Computed values

| formula | case | theory | remark | thermochemical threshold energy at 0 K [eV] |
|---|---|---|---|---|
| gas-phase ion-pair formation e⁻ + ZnH(SiMe3) → Zn(SiMe3)⁺ + H⁻ + e⁻ | - | ωB97M-V//ωB97X-D3(BJ) | not checked against measurements | 8.33 |
| the gas-phase dissociative ionization e⁻ + Zr(OMe) → Zr⁺ + OCH3 + 2 e⁻ | - | PBE0-D3(BJ)//ωB97X-D3(BJ) | not checked against measurements; an atom's spin-orbit lowering may be too small | 11.03 |
| the gas-phase dissociative electron attachment e⁻ + MoO2EtCl → MoO2Et + Cl⁻ | - | B2GP-PLYP-D3(BJ)//ωB97X-D3(BJ) | not checked against measurements | 0.95 |
| gas-phase DEA reaction CF3OCHF2 + e⁻ → CHF2OCF2 + F⁻ | parent molecule: difluoromethyl trifluoromethyl ether | PBE0-D3(BJ)//ωB97X-D3(BJ) | not checked against measurements | 2.05 |